DFT results

PBE0 run on c-indium sesquioxide, Zn–F defect pair (Zn_In–F_i) (remark: Zn_In–F_i(+1) can rearrange into a lower defect; Zn_In–F_i(0) can rearrange into a lower defect; the host may rearrange around Zn_In–F_i(0); Zn_In–F_i can rearrange into a lower defect) finished: ε(+/0) − Ev = 0.74 eV
HSE06 run on CaY2ZrO6 (R3), Co on Zr's site (remark: further charges may be stable) finished: ε(2+/+) − Ev = 0.32 eV, Ec − ε(2+/+) = 5.91 eV, ε(+/0) − Ev = 0.81 eV, Ec − ε(+/0) = 5.42 eV, ε(0/-) − Ev = 1.58 eV, Ec − ε(0/-) = 4.65 eV
PBE0 run on HfZrO4 (Pc), F on O's site next to Y on Zr's site, an ordered alloy finished: ε(+/0) − Ev = 0.85 eV
HSE06 run on YBaKSi2O7 (P2_1/c, monoclinic), P incorporated on the Si sublattice, site 4e at 0.33 0.73 0.38 finished: ε(+/-) − Ev = 5.20 eV, Ec − ε(+/-) = 1.28 eV
HSE06 run on NaI3O8 (P-4, tetragonal), Mg incorporated on the Na sublattice, site 1c at 0.5 0.5 0 finished: ε(+/-) − Ev = 2.73 eV, Ec − ε(+/-) = 1.92 eV
r²SCAN with HSE06 band edges run on Sr2MgTeO6 (C2/m), N on O's site, site 8j at 0.02 0.26 0.28 finished: ε(+/0) − Ev = 1.38 eV, Ec − ε(+/0) = 3.20 eV, ε(0/-) − Ev = 2.37 eV, Ec − ε(0/-) = 2.22 eV
r²SCAN run on monoclinic hafnium dioxide (P2_1/c, monoclinic), Sn–vacancy defect pair (Sn_Hf–V_Hf) (remark: the host may rearrange around Sn_Hf–v_Hf(-2); Sn_Hf–v_Hf(-4) may not be converged; Sn_Hf–v_Hf can rearrange into a lower defect) finished: ε(2-/4-) − Ev = 1.31 eV
HSE06 run on ordered W0.5Mo0.5Se2 (P-6m2, hexagonal), F incorporated on the Se sublattice, site 2g at 0 0 0.37 finished: ε(+/0) − Ev = 0.47 eV, Ec − ε(+/0) = 0.95 eV
r²SCAN with HSE06 band edges run on Zr2N2Se (P6_3/mmc, hexagonal), O incorporated on the N sublattice (remark: Its formation energy is below zero at every Fermi level, so either the crystal takes up this defect in bulk, or a competing phase that would limit it isn't listed) finished: ε(+/0) − Ev = 1.14 eV, Ec − ε(+/0) = 0.01 eV
r²SCAN run on wurtzite gallium mononitride (P6_3mc, hexagonal), Mn–Sc defect pair (Mn_Ga–Sc_Ga) finished: ε(2+/+) − Ev = 0.39 eV, ε(+/0) − Ev = 0.80 eV, ε(0/-) − Ev = 1.48 eV
HSE06 run on In3Sc2YSe6 (C2/m, monoclinic), interstitial H atom finished: ε(0/-) − Ev = 0.00 eV, Ec − ε(0/-) = 0.73 eV
r²SCAN run on A-lanthanum(III) oxide, F–Ge defect pair (F_O–Ge_La) finished: ε(2+/0) − Ev = 2.59 eV
HSE06 run on KNb3O8 (Cmcm), O vacancy, site 8f at 0 0.3 0.59 (remark: further charges may be stable) finished: ε(2+/0) − Ev = 3.77 eV, Ec − ε(2+/0) = 0.35 eV
r²SCAN run on 4H-SiC (P63mc), interstitial C next to interstitial C finished: ε(2+/+) − Ev = 0.05 eV, ε(+/0) − Ev = 0.52 eV
DD-RSH-CAM run on 2H-molybdenum(IV) sulfide (P6_3/mmc, hexagonal), Ca incorporated on the Mo sublattice (remark: further charges may be stable) finished: ε(0/-) − Ev = 0.21 eV, Ec − ε(0/-) = 1.27 eV, ε(-/2-) − Ev = 0.80 eV, Ec − ε(-/2-) = 0.67 eV
HSE06 run on RbNa2TmF6 (R3), interstitial H (remark: 4f levels left out) finished: ε(+/-) − Ev = 6.07 eV, Ec − ε(+/-) = 2.45 eV
DD-RSH-CAM run on AlGaCu2Te4 (I-4, tetragonal), N incorporated on the Te sublattice finished: ε(0/-) − Ev = 0.04 eV, Ec − ε(0/-) = 1.86 eV
DD-RSH-CAM run on α-mercury(II) sulfide, F incorporated on the S sublattice finished: ε(+/-) − Ev = 1.68 eV, Ec − ε(+/-) = 0.63 eV
HSE06 run on Ca4GeP4 (P4_2/nmc, tetragonal), antisite P on the Ge sublattice (remark: further charges may be stable) finished: ε(+/0) − Ev = 0.78 eV, Ec − ε(+/0) = 0.03 eV
DD-RSH-CAM run on BiSbTe3 (P2/m, monoclinic), Hf incorporated on the Bi sublattice (remark: further charges may be stable) finished: ε(+/0) − Ev = 0.49 eV, Ec − ε(+/0) = 0.00 eV
r²SCAN+rVV10 with HSE06 band edges run on InGeSe (R-3m, rhombohedral), F incorporated on the Se sublattice finished: ε(+/-) − Ev = 0.56 eV, Ec − ε(+/-) = 0.19 eV
HSE06 run on rutile germanium oxide, Al–N defect pair (Al_Ge–N_O) (remark: Al_Ge–N_O(+4) may not be converged; Al_Ge–N_O(+3) has rearranged away from the named sites) finished: ε(4+/3+) − Ev = 0.73 eV, Ec − ε(4+/3+) = 3.01 eV
r²SCAN with HSE06 band edges run on Zn2Cu2Ca3As4 (P-3m1, trigonal), interstitial H atom finished: ε(0/-) − Ev = 0.01 eV, Ec − ε(0/-) = 0.66 eV
DD-RSH-CAM run on Ta2Sb2S7 (Imm2, orthorhombic), interstitial H atom (remark: further charges may be stable) finished: ε(+/-) − Ev = 0.65 eV, Ec − ε(+/-) = 0.02 eV